Simulation summary

DFT-r2SCAN run on Cu2ZnSnS4 (I-4), (123) surface (remark: may be polar) finished: surface energy = 0.55 J/m2
DFT-r2SCAN run on monoclinic SnPN3 (10-2) (P2_1, #4) (remark: may be polar) finished: surface energy = 1.21 J/m2
r²SCAN+D4 run on GaS2 (P-1), (001) surface finished: surface energy = 0.27 J/m2
r²SCAN+rVV10 run on Ag2AsS2 (Pc), (010) surface finished: surface energy = 0.42 J/m2
DFT-r2SCAN run on orthorhombic Bi3SbO7 (110) (Cmcm, #63) finished: surface energy = 0.70 J/m2
DFT-r2SCAN run on Si2Se (Cmcm), (110) surface (remark: perhaps lowered by a distortion) finished: surface energy = 0.48 J/m2
DFT-r2SCAN run on Ba3Ti3O8 (C2/m), (201) surface finished: surface energy = 0.88 J/m2
r²SCAN+rVV10 run on shandite-type Pd3Pb2S2 (0001) finished: surface energy = 0.63 J/m2
r²SCAN+rVV10 run on orthorhombic ZnSnAsP (001) (I2_12_12_1, #24) finished: surface energy = 0.88 J/m2
DFT-r2SCAN run on orthorhombic Hf2Ni2Si3 (112) (Cmcm, #63), NM calculation finished: surface energy = 1.62 J/m2
DFT-r2SCAN run on AgCd2InS4 (Pmn21), (120) surface finished: surface energy = 0.39 J/m2
r²SCAN+rVV10 run on monoclinic Lu3Se2S2 (31-1) (C2/m, #12) finished: surface energy = 0.71 J/m2
r²SCAN+rVV10 run on TaAl5 (P6322), (10-11) surface finished: surface energy = 1.59 J/m2
r²SCAN+rVV10 run on monoclinic K3In4Bi4 (100) (C2/m, #12) finished: surface energy = 0.43 J/m2
DFT-r2SCAN run on SnSe2 (Fdd2), (010) surface finished: surface energy = 0.24 J/m2
DFT-PBEsol run on hexagonal LuCo3Be2 (0001) (P6/mmm, #191) finished: surface energy = 2.45 J/m2
DFT-r2SCAN run on LuMn6Ge6 (P6/mmm), (0001) surface finished: surface energy = 1.60 J/m2
DFT-r2SCAN run on hexagonal SrCuGe (11-22) (P-6m2, #187) finished: surface energy = 0.87 J/m2
DFT-r2SCAN run on cubic HfNb2Mo (211) (Fm-3m, #225) finished: surface energy = 2.35 J/m2
DFT-r2SCAN run on TiNiSb (F-43m), (331) surface finished: surface energy = 1.23 J/m2
DFT-r2SCAN run on rhombohedral Lu3AlO6 (11-23) (R-3, #148) finished: surface energy = 1.49 J/m2
DFT-r2SCAN run on orthorhombic Ag2HgSiO4 (111) (Fmm2, #42) finished: surface energy = 0.58 J/m2
r²SCAN+rVV10 run on rhombohedral BiSn3Te4 (01-18) (R-3m, #166) finished: surface energy = 0.33 J/m2
DFT-r2SCAN run on monoclinic Cr5Se6S2 (11-1) (C2/m, #12) finished: surface energy = 0.45 J/m2